First-principles data

Compound	System	Functional	Remark	Lower limit of the common logarithm of the Cu(111)-to-SiO$_2$ uptake-rate ratio at 350 °C	log10(uptake rate on Cu(111) / uptake rate on SiO$_2$) at 350 °C, upper limit
clean Cu(111) surface versus an a-SiO$_2$ surface with 4.1 OH groups per nm²	initial uptake of tetrakis(dimethylamido)hafnium after the inhibitor 2,2,6,6-tetramethyl-3,5-heptanedione (enol) (100 Pa; a layer with a one-molecule gap in each cell wherever it stays), precursor at 10 Pa	transition-state theory on r²SCAN+rVV10 (no better than guessing on published processes)	this method missed its lab check on sticking probabilities; first steps on ideal surfaces, not a film's selectivity; one patch of a glass that a learned potential made; the limits are for a further step that takes 1 s or no time; the slab has a lower form; this approach missed its lab check on selectivity; uptake on Cu(111) may be too high; uptake on SiO2 is rough	-2.1	-0.4